DFT results

sX-LDA predicts that monoclinic CsRb$_{2}$InBr$_{3}$Cl (Pm, #6) ((001) biaxial strain, ε = -1.6%) has a calculated E$_{g}$ (direct) of 3.724 eV.
hybrid DFT (HSE06) gives Na2LiTlI4 (Cmmm) (-1% biaxial strain in the (010) plane) a calculated E$_{g}$ (direct) of 4.020 eV.
TM gives tetragonal BaSrCa$_{2}$P$_{2}$O (I4mm, #107) (+1% uniaxial strain parallel to [001]) a calculated E$_{g}$ (direct) of 0.812 eV.
DFT (r2SCAN) predicts that orthorhombic ZrTiGe$_{2}$O$_{8}$ (C222, #21) has a calculated E$_{g}$ (direct) of 3.194 eV.
GW (G₀W₀@HSE06) predicts that A-type Y$_{2}$O$_{3}$ (at 8 GPa) has a calculated E$_{g}$ (direct) of 6.950 eV. Experiment gives Y2O3 (cubic, Ia-3) at ambient pressure a band gap of 5.6 eV.
hybrid DFT (HSE06) gives Li2ThSnSe4 (P2/m) (-2% biaxial strain in the (001) plane) a calculated E$_{g}$ (direct) of 1.358 eV.
r2SCAN+D4 predicts that CsCaN3O6 (R3) has a calculated E$_{g}$ (direct) of 3.165 eV.
hybrid DFT (HSE06) gives BaCaTiSe4 (P4/nbm) a calculated E$_{g}$ (direct) of 2.891 eV.